Computed values

Formula, Symmetry, Functional, Result
RbCoSe2 (rubidium cobalt selenide), "I-4m2, no. 119", DFT (PBEsol), lattice constant a 3.963 Å; lattice constant c 12.39 Å; density 5.161 g/cm³; mean distance to the nearest neighbour 2.545 Å
ordered SnSe0.8Te0.2, "Immm, no. 71", PET-OMat-S (machine-learned potential), lowest optical phonon at the zone centre (negative if imaginary) -48.47 cm⁻¹
Ba2Al7Ge (barium aluminum germanide), "P-4m2, no. 115", PET-OMat-S (machine-learned potential), volume 24 Å³/atom
B19 TiAu, -, MS-PBEl, net moment 0.5 μB/atom